Computed values

Task: estimate the DFT-PBE result for IrCo₅ (space group Amm2, #38) (+1% biaxial strain in the (100) plane).
Answer: cell parameter a 4.070 angstrom, b 2.603 angstrom, c-axis length 13.29 angstrom, mass per unit volume 11.49 g cm⁻³, average nearest-neighbour interatomic distance 2.504 angstrom and shortest bond length from Co to its first coordination sphere 2.479 angstrom